DFT results

Within r2SCAN meta-GGA, Rb3RhClF5 in Cm (remark: doubtful) is found to have a conduction-band effective mass of 4.92 mₑ.

Within vdW-DF3-opt1, Cs2TiClBr5 in I4mm (remark: doubtful) is found to have a conduction-band effective mass of 2.07 mₑ.

Within r2SCAN+rVV10, Al4InP2Sb3 in Imm2 (-0.75% uniaxial strain along [001]) is found to have a conduction-band effective mass of 0.39 mₑ.

Li6PO5Br in F-43m was studied in HSE06 hybrid DFT, where its conduction-band effective mass equals 0.54 mₑ.

C2HCl5 in Pnma was studied in DFT-LDA, where its conduction-band effective mass equals 2.12 mₑ.

Within r2SCAN meta-GGA, BaYLiSSe2 in Cmcm (with the lattice vectors of BaScLiSSe2) is found to have a conduction-band effective mass of 0.44 mₑ.

Within HSE06 hybrid DFT, YAl6BN8 in P3m1 is found to have a conduction-band effective mass of 1.52 mₑ.

Within r2SCAN meta-GGA, Ag3AuS2 in R32 is found to have a conduction-band effective mass of 0.50 mₑ.

Within r2SCAN+rVV10, MgGeO3 (magnesium metagermanate) in P4mm is found to have a conduction-band effective mass of 0.26 mₑ.

Zn3SSe2 in P3m1 was studied in HSE06 hybrid DFT, where its conduction-band effective mass equals 0.16 mₑ.

Within r2SCAN+rVV10, Lu2S3 (lutetium sulfide) in R-3m (+2% biaxial (0001) strain at constant perpendicular cell length) is found to have a conduction-band effective mass of 0.65 mₑ.

Li2SnF6 (lithium hexafluorostannate) in P321 was studied in DFT (PBEsol), where its conduction-band effective mass equals 0.78 mₑ.